First-principles data

We ran r²SCAN on HSE06 geometries on the N–Y complex (N_O–Y_Al) in α-alumina [R-3c, no. 167] (charge 0, spin 1/2, about C1 symmetry, nucleus: O with 4 Al at 1.86 to 1.97 Å, 2.62 Å from the atom with the most spin) and found that its quadrupole coupling eQVzz/h of ¹⁷O is 2.21 MHz and its net spin on the atom (in its Voronoi cell) is 0.037 electrons.
We ran r²SCAN on HSE06 geometries on the N–N complex (N_O–N_O) in periclase (magnesium oxide) (charge -1, spin 1/2, about D2h symmetry, nucleus: O with 6 Mg at 2.10 to 2.13 Å, 3.01 Å from the atom with the most spin, mean of 2 alike) and found that its quadrupole coupling eQVzz/h of ¹⁷O is -0.24 MHz and its net spin on the atom (in its Voronoi cell) is 0.021 electrons.